Computed values

r2SCAN meta-GGA run on ZrRh6Si4 [No. 187] finished: volume = 14 Å³ per atom
r2SCAN meta-GGA run on antiperovskite SrPt3P finished: net spin moment = 0.0 Bohr magnetons per atom
r2SCAN meta-GGA run on RbVMoO6 [P1] finished: volume = 15 Å³ per atom
HSE06 hybrid DFT run on Ga2O3 [P-3m1] finished: calculated smallest direct gap = 4.52 eV, mass per unit volume = 5.53 g/cm3, ΔE vs. competing phases = 174 meV atom⁻¹ [experiment: Ga2O3 (hexagonal): density = 6440 kg/m³, or 6.44 g/cm³; Ga2O3 (β, C2/m): smallest direct gap = 4.9 eV (ARPES)]